First-principles data

- RhRuF6 (R-3): r²SCAN (remark: without LO-TO splitting) maximum zone-center phonon frequency (no LO-TO splitting) 547 cm^-1
- TeS (P1): r2SCAN+rVV10 and r2SCAN (remark: signs depend on the cell's orientation) piezoelectric constant d11 -101 pC/N, piezoelectric constant d12 71.7 pC/N, piezoelectric constant d13 4.6 pC/N, piezoelectric constant d14 44.9 pC/N, piezoelectric constant d15 -5.7 pC/N, piezoelectric constant d16 33.6 pC/N
- phenacite-type Ge₃N₄: r²SCAN wavenumber of the most intense Raman band 113 cm^-1, percent of the area under the Raman spectrum due to the strongest band 39, differential Raman cross section per unit volume of the strongest line 75 ×10⁻⁹ per cm per sr, total Raman scattering efficiency 190 ×10⁻⁹ per cm per sr, mean ε∞ 4.77
- Mg3[BPO4(OH)3]2·6H2O (P-1), holes: r2SCAN + SOC (remark: The holes are so heavy that they may hop rather than move in bands, which the calculation assumes) thermopower at 600 K for a doping level of 1e+18 cm⁻³ 803 μV/K, thermopower at 600 K for a doping level of 1e+19 cm⁻³ 605 μV/K, thermopower at 600 K for a doping level of 1e+20 cm⁻³ 406 μV/K, thermopower at 600 K for a doping level of 1e+21 cm⁻³ 208 μV/K
- InAsS₃ (Cmc2₁): HSE06 + SOC intrinsic Seebeck coefficient at 900 K -269 μV/K
- CaS₃O₁₀ (P2₁/c), free holes: HSE06 + SOC (remark: The holes are so heavy that they may hop rather than move in bands, which the calculation assumes) thermopower at 600 K for a doping level of 1e+18 cm⁻³ 756 μV/K, thermopower at 600 K for a doping level of 1e+19 cm⁻³ 557 μV/K, thermopower at 600 K for a doping level of 1e+20 cm⁻³ 359 μV/K, thermopower at 600 K for a doping level of 1e+21 cm⁻³ 157 μV/K
- Na₂S₄O₆·2H₂O (C2): r²SCAN E_above_hull 40 meV per atom, cohesive energy 3.85 eV/atom, ρ_calc 2.12 g/cm³
- TlC₄O₂F₂ (P-1): r²SCAN E_above_hull 264 meV per atom, cohesive energy 5.33 eV/atom, ρ_calc 4.40 g/cm³, spin-orbit-corrected formation energy per atom -0.867 eV/atom